Task: estimate the PET-MAD-S 1.6 (machine-learned potential) result for ordered Mg0.75Zn0.25O (Pm-3m) (under uniaxial strain of +2.4% in the [111] direction).
Answer: strain-induced change in total energy 5.437 meV per atom and tension-positive uniaxial stress 7.663 GPa

Q: What does PET-OMAD-S+D3(BJ) (machine-learned potential) give for Mg2Hg3SeTe4 (R3m) (remark: without LO-TO splitting)?
A: The maximum zone-center phonon frequency (no LO-TO splitting) is 302 cm^-1.

Q: What does r2SCAN give for CrAu7 (Fm-3m) (remark: doubtful: it includes the strain energy of another functional's geometry)?
A: The formation enthalpy is -0.02 eV/atom.

Task: estimate the PBE result for Hf3SrBa2O9 (Cmmm).
Answer: formation enthalpy -3.40 eV/atom

Task: estimate the PBE result for ordered Hg0.5Zn0.5O (P3m1) (pressurized to 10 GPa).
Answer: calculated band gap 0.00 eV

Task: estimate the PET-OMat-S+D3(BJ) (machine-learned potential) result for Y2Al3BN6 (Cm).
Answer: mean atomic volume 12.1 A^3/atom

Task: estimate the PET-OMat-S (machine-learned potential) result for cubic SrSnO3 (Pm-3m) (remark: without LO-TO splitting).
Answer: maximum zone-center phonon frequency (no LO-TO splitting) 654 cm^-1

Task: estimate the PW91 result for Hf2In2O7 (C2/m) (remark: doubtful: it includes the strain energy of another functional's geometry).
Answer: formation enthalpy -2.50 eV/atom

Q: What does vdW-DF give for beta-manganese dioxide (remark: not the ground state)?
A: The formation enthalpy is -1.89 eV/atom.
As measured, MnO2 (P42/mnm) has a formation enthalpy of -520 kJ/mol (β, 298.15 K).

Q: What does PBE give for HfNF (F-43m)?
A: The formation enthalpy is -2.57 eV/atom.

Q: What does PBEsol give for BAlAsSb (R3m)?
A: The mean atomic volume is 20.6 A^3/atom.

Q: What does PBEsol give for InLiPI (R3m)?
A: The mean atomic volume is 24.4 A^3/atom.

Task: estimate the LDA result for Al8As7Sb (Pm).
Answer: average electron effective mass 0.14 m0

Task: estimate the LDA result for CuCo (P-6m2).
Answer: net magnetic moment μ 0.77 μ_B/atom

Task: estimate the PBEsol result for ordered Ta0.5Nb0.5Sb (Imm2) (-0.8% biaxial strain parallel to (100)).
Answer: mean atomic volume 20.5 A^3/atom

Task: estimate the r2SCAN result for Al2BP3 (C2221) (C2-ordered) (remark: doubtful: it includes the strain energy of another functional's geometry).
Answer: energy difference ΔE with respect to the I-4m2 ordered configuration -75.47 meV per atom

Task: estimate the PBE+D3 result for Sn2GeSb (Cm).
Answer: transverse wave speed cT in a polycrystalline solid 1.742 km/s and Debye temperature from elastic wave velocities 195.2 K

Task: estimate the PBEsol result for Au2O2Se (I4/mmm).
Answer: mean atomic volume 14.2 A^3/atom

Q: What does LAK give for InAg3O2 (Pmma) (remark: doubtful: it includes the strain energy of another functional's geometry)?
A: The formation enthalpy is -0.40 eV/atom.

Q: What does PBEsol give for an isolated sheet of thallium gallium telluride (remark: doubtful)?
A: The EA is 4.55 eV.

Q: What does LDA give for ordered In0.4Ga0.6P0.2As0.8 (R3m)?
A: The formation enthalpy is -0.27 eV/atom.

Q: What does PBEsol give for HfTa2C3 (I4/mmm)?
A: The second-order elastic constant C33 is 709.7 GPa and the second-order elastic constant C44 is 189.4 GPa.

Q: What does LDA give for HfTiCrN3 (Imm2)?
A: The average DOS within approximately ±0.2 eV of the Fermi level is 0.373 states/eV per atom, the degree of spin polarisation around EF is -20.43 % and the highest spin magnetic moment among all atomic sites is 1.854 μ_B.

Q: What does PBE give for GeSi2N4 (Cc) (-1.6% uniaxial strain along [010])?
A: The lattice constant a is 6.638 Å, the b-axis length is 9.242 Å, the lattice parameter c is 5.736 Å, the volumetric mass density is 4.272 g/cm^3, the mean distance to the closest neighbouring atom is 1.759 Å and the shortest Si–neighbor distance in the first coordination shell is 1.727 Å.

Task: estimate the rVV10 result for Sn3Cd3SeS2Te3 (Cm).
Answer: volumetric mass density 6.056 g/cm^3, mean distance to the closest neighbouring atom 2.921 Å, lattice constant a 7.445 Å, b-axis length 12.85 Å, lattice parameter c 7.427 Å and lattice parameter β (conventional cell) 109.8 °

Task: estimate the MACE-MPA-0 (machine-learned potential) result for Au3Na4 (Cmmm).
Answer: bulk elastic modulus 23 GPa

Task: estimate the TPSS result for SnSiGeO6 (P2).
Answer: average electron effective mass 0.51 m0

Task: estimate the PBEsol result for Ge2Sb2SeTe4 (Cm).
Answer: shortest Sb–neighbor distance in the first coordination shell 2.746 Å and distance from Sb to its farthest first-shell neighbor 3.148 Å

Q: What does r2SCAN give for titanium monocarbide (P63mc)?
A: The average DOS within approximately ±0.2 eV of the Fermi level is 0.100 states/eV per atom.

Q: What does vdW-DF-cx give for Ti2CN (Imm2) (remark: doubtful: it includes the strain energy of another functional's geometry)?
A: The formation enthalpy is -0.94 eV/atom.

Q: What does PBEsol give for wurtzite magnesium selenide (P63mc) (+3% biaxial strain parallel to (11-20))?
A: The out-of-plane strain ε⊥ for the (11-20) orientation is -2.918 %.

Q: What does EAM (force field) give for PdCoFe2 (R3m)?
A: The Hill-averaged shear modulus GH is 48.36 GPa, the Hill Young's modulus EH is 130.8 GPa, the second-order elastic constant C11 is 240.1 GPa, the second-order elastic constant C12 is 114.4 GPa, the second-order elastic constant C13 is 89.70 GPa and the second-order elastic constant C33 is 257.1 GPa.